compound; symmetry; theory; result
Cu2Se2SnTe2Zn; C2; r2SCAN+rVV10; "density 5.92 g/cc; energy relative to competing phases 36 meV/atom; cohesive energy 3.32 eV per atom"
BaCd17Pb; R3m; DFT-r2SCAN; "density 8.26 g/cc; energy relative to competing phases 47 meV/atom; cohesive energy 1.30 eV per atom; N(EF) 0.35 per eV per atom"
Ba6Hf5O18Ti; C2/m; DFT-r2SCAN; "density 7.97 g/cc; energy relative to competing phases 5 meV/atom; cohesive energy 6.94 eV per atom"
Br2ClI3NbTl; P1; vdW-DF-cx; "density 5.03 g/cc; energy relative to competing phases 30 meV/atom"